Simulation summary

## bond-breaking step that turns adsorbed Hf(NH3)I into adsorbed Hf(NH2)I plus hydrogen adatom on Hf/N-terminated HfN(100)
harmonic transition-state theory on RPBE//rev-vdW-DF2 results
remark: the barrier may be too low, as DFT didn't follow the whole path
log10 k_f(200 °C) in s⁻¹: 8.8
log10 k_f(300 °C) in s⁻¹: 9.4
log10 k_f(400 °C) in s⁻¹: 9.8
log10 of the site-normalized backward rate constant in s⁻¹ at unit coverages, 300 °C: -4.1

## alpha-GaN, antisite N on the Ga sublattice (N_Ga), charge -2, spin 1, about C1 symmetry, nucleus: Ga with 4 N at 1.84 to 2.01 Å, 2.79 Å from the atom with the most spin
r²SCAN on HSE06 geometries results
remark: the state is in doubt; the ground state is unsure
⁶⁹Ga quadrupole coupling constant: -33.1 MHz
integrated spin magnetization in the atom's Voronoi volume: 0.002 electrons

## MoOCl4(ads) → MoCl4(ads) + O(ads) on MoSi2(112) (tetragonal, Si termination, H precoverage 7.3 nm⁻²), lateral cell area: 1.24 nm²
harmonic transition-state theory on rev-vdW-DF2 results
remark: this method missed its lab check on clean surfaces' barriers; the layer rearranges into a higher form than its reference, and a lower one may exist; the barrier may be too high, as the path starts above the reactants' lowest state; the surface itself rearranges; may be too fast, as any rise to the separated fragments isn't counted
log10 k_f(200 °C) in s⁻¹: -0.4
log10 k_f(300 °C) in s⁻¹: 1.8
log10 k_f(400 °C) in s⁻¹: 3.3

## inward O diffusion at Ru(10-10), initial state: most stable subsurface site down to 2.15 Å, final state: most stable site 2.15–4.3 Å deep, moving atom: the most weakly adsorbed of 10 O per cell (14.4 nm⁻²), others remain adsorbed
rev-vdW-DF2 results
remark: not checked against measurements
overall activation energy (no ZPE): 2.24 eV
ZPE(TS) − ZPE(IS): -0.03 eV
pre-exponential factor at 300 °C: 8.7e+12 s⁻¹